optB86b-vdW run on 4-layer WS2 with AbA CaC BcB CbC stacking, sites lettered from the bottom, anions in capitals (remark: not checked against measurements) finished: lattice parameter fixed to that of the isolated monolayer = 3.168 angstrom, layer-layer binding energy per vdW interface = 25.16 meV Å⁻², electrostatic potential offset between vacuum plateaus (top minus bottom) = 115.4 mV, vertical electric polarisation P_2D (upwards taken as positive) = 1.022 pC/m
DFT-LDA run on 4-layer stack of BN in Ab Bc Ca Bc stacking, sites lettered from the bottom, anions in capitals (remark: not checked against measurements) finished: lattice parameter fixed to that of the isolated monolayer = 2.489 angstrom, electrostatic potential offset between vacuum plateaus (top minus bottom) = 147.3 mV, vertical electric polarisation P_2D (upwards taken as positive) = 1.304 pC/m